Calculated properties

O1-NiO2 (+0.5% biaxial strain parallel to (0001)) was studied in DFT (LDA), where its strain energy per atom equals 0.653 meV/atom and its mean in-plane stress σ∥ (positive = tensile) equals 2.447 GPa.
cubic perovskite SrSnO3 (under uniaxial strain of +2% in the [111] direction) was studied in TPSS, where its strain energy per atom equals 3.449 meV/atom and its σ (uniaxial, tension positive) equals 4.147 GPa.
Within PET-OMat-S (machine-learned potential), orthorhombic NbTiV2Si4 in Pmmm, #47 (-2% biaxial strain parallel to (010)) is found to have a strain energy per atom of 11.45 meV/atom and a mean in-plane stress σ∥ (positive = tensile) of -6.836 GPa.
β-GaS in P63/mmc (+1.5% biaxial strain in the (0001) plane) was studied in r2SCAN+D3(BJ), where its strain energy per atom equals 4.403 meV/atom and its mean in-plane stress σ∥ (positive = tensile) equals 2.128 GPa.
Within MACE-MPA-0+D3(BJ) (machine-learned potential), trigonal SrMg2N2 in P-3m1, #164 (biaxially strained by -3.6% in the (0001) plane, cell otherwise fixed) is found to have a strain energy per atom of 34.58 meV/atom and a mean in-plane stress σ∥ (positive = tensile) of -12.10 GPa.
PbTiO3 in P4mm (+1.2% biaxial strain in the (001) plane) was studied in DFT-r2SCAN, where its strain energy per atom equals 1.358 meV/atom and its mean in-plane stress σ∥ (positive = tensile) equals 1.317 GPa.
Within PET-OMAD-S (machine-learned potential), AlGeSiO6 in P2 (+1.6% biaxial strain in the (001) plane) is found to have a strain energy per atom of 2.321 meV/atom and a mean in-plane stress σ∥ (positive = tensile) of 1.527 GPa.
orthorhombic SiGe7 in Pmm2, #25 (+1% biaxial strain parallel to (100)) was studied in CHGNet 0.3.0 (machine-learned potential), where its strain energy per atom equals 0.462 meV/atom and its mean in-plane stress σ∥ (positive = tensile) equals 0.346 GPa.
rhombohedral InAlO3 in R32, #155 (biaxially strained by -3.6% in the (10-10) plane, cell otherwise fixed) was studied in MACE-MPA-0+D3(BJ) (machine-learned potential), where its strain energy per atom equals 40.89 meV/atom and its mean in-plane stress σ∥ (positive = tensile) equals -18.62 GPa.
orthorhombic TiSiO4 in Cmmm, #65 (-1% biaxial strain parallel to (001)) was studied in rigid-ion Morse (force field), where its strain energy per atom equals 2.702 meV/atom and its mean in-plane stress σ∥ (positive = tensile) equals -4.723 GPa.
Within GFN1-xTB (tight binding), monoclinic Al6P2As3Sb in Cm, #8 ([001] axis strained by +1.6%, remaining dimensions unchanged) is found to have a strain energy per atom of 2.341 meV/atom and a σ (uniaxial, tension positive) of 2.095 GPa.
Al3NSb2 in P3m1 (-3.6% biaxial strain in the (0001) plane, other dimensions held) was studied in PBEsol+D3(BJ) (remark: doubtful: it includes the strain energy of another functional's geometry), where its strain energy per atom equals -21.70 meV/atom.
Ti3MoN2 in Imm2 (-3% biaxial strain in the (001) plane) was studied in PET-OMAD-S (machine-learned potential), where its strain energy per atom equals 31.07 meV/atom and its mean in-plane stress σ∥ (positive = tensile) equals -14.55 GPa.
Within rev-vdW-DF2, AuIn2Sn2Sb in R3m (-1.2% biaxial strain in the (0001) plane) (remark: doubtful) is found to have a strain energy per atom of 0.864 meV/atom.
Within DFT-PBE, Al8P2As3Sb3 in P3m1 (+2.4% uniaxial strain along [0001], other dimensions held) is found to have a strain energy per atom of 5.678 meV/atom and a σ (uniaxial, tension positive) of 3.005 GPa.
monoclinic PtPdNi2Ge4 in Pm, #6 ([100], [010] shear strain component = +3%) was studied in SevenNet-0 (machine-learned potential), where its strain energy per atom equals 1.833 meV/atom and its shear stress τ equals 1.297 GPa.
Within MACE-MPA-0 (machine-learned potential), orthorhombic VCr3B3C in Amm2, #38 (-0.8% biaxial strain parallel to (001)) is found to have a strain energy per atom of 2.280 meV/atom and a mean in-plane stress σ∥ (positive = tensile) of -5.642 GPa.
hexagonal BaTiTe3 in P63/mmc, #194 (-1% biaxial strain parallel to (0001)) was studied in PET-MAD-S 1.6 (machine-learned potential), where its strain energy per atom equals 1.571 meV/atom and its mean in-plane stress σ∥ (positive = tensile) equals -0.805 GPa.
Within PET-MAD-S 1.6 (machine-learned potential), PbTiO4 in Cmmm (+2.4% biaxial strain in the (001) plane, other dimensions held) is found to have a strain energy per atom of 15.06 meV/atom and a mean in-plane stress σ∥ (positive = tensile) of 7.624 GPa.
A two-dimensional crystal of VSn3S8 (biaxially strained in plane by +1.5%) was studied in SevenNet-0 (machine-learned potential), where its strain energy per atom equals 3.566 meV/atom and its average in-plane stress (tensile positive) equals 0.967 N/m.
B4N3P in R-3m (+3% shear strain between [1-100] and [11-20]) was studied in PBE+D3(BJ), where its strain energy per atom equals 5.706 meV/atom and its shear stress τ equals 5.502 GPa.
monoclinic MgZn4O5 in C2/m, #12 (under uniaxial strain of +0.75% in the [001] direction) was studied in DFT-r2SCAN, where its strain energy per atom equals 0.450 meV/atom and its σ (uniaxial, tension positive) equals 2.002 GPa.
Within MACE-MPA-0 (machine-learned potential), orthorhombic LaAg2 in Imma, #74 (+1% biaxial strain parallel to (010)) is found to have a strain energy per atom of 1.473 meV/atom and a mean in-plane stress σ∥ (positive = tensile) of 0.935 GPa.
hexagonal MoSSe in P-6m2, #187 (-2.4% biaxial strain parallel to (0001)) was studied in MACE-MPA-0+D3(BJ) (machine-learned potential), where its strain energy per atom equals 20.56 meV/atom and its mean in-plane stress σ∥ (positive = tensile) equals -7.565 GPa.
Within DFT-r2SCAN, Ge5SnN8 in Pm (+1% biaxial strain in the (100) plane, other dimensions held) is found to have a strain energy per atom of 3.303 meV/atom and a mean in-plane stress σ∥ (positive = tensile) of 4.034 GPa.
Within SevenNet-l3i5 (machine-learned potential), orthorhombic TiVSi4 in Amm2, #38 (+1.2% biaxial strain parallel to (010)) is found to have a strain energy per atom of 1.973 meV/atom and a mean in-plane stress σ∥ (positive = tensile) of 1.889 GPa.
monoclinic SnSi2Ge3 in Cc, #9 (+0.75% biaxial strain parallel to (001)) was studied in DFT-PBE, where its strain energy per atom equals 1.193 meV/atom and its mean in-plane stress σ∥ (positive = tensile) equals 1.126 GPa.
Within DFT-PBE, trigonal TiSiC2 in P3m1, #156 (under uniaxial strain of +0.5% in the [0001] direction) is found to have a strain energy per atom of 0.136 meV/atom and a σ (uniaxial, tension positive) of 0.740 GPa.
Within CHGNet 0.3.0 (machine-learned potential), a two-dimensional crystal of NbSSe (+3% in-plane uniaxial strain perpendicular to the shortest lattice vector) is found to have a strain energy per atom of 3.082 meV/atom and a 2D uniaxial stress σ (positive in tension) of 1.055 N/m.
Within PET-OMat-S (machine-learned potential), SnSi5Ge6 in Pm (+1.8% shear strain between [010] and [100]) is found to have a strain energy per atom of 1.145 meV/atom and a shear stress τ of 0.879 GPa.
Within MS2, cubic LaAlO3 in Pm-3m (-3% uniaxial strain along [001], other dimensions held) is found to have a strain energy per atom of 12.60 meV/atom and a σ (uniaxial, tension positive) of -12.55 GPa.
Within PET-OMAD-S (machine-learned potential), hexagonal diamond Si in P63/mmc, #194 (biaxially strained by +1% in the (10-10) plane, cell otherwise fixed) is found to have a strain energy per atom of 2.563 meV/atom and a mean in-plane stress σ∥ (positive = tensile) of 2.019 GPa.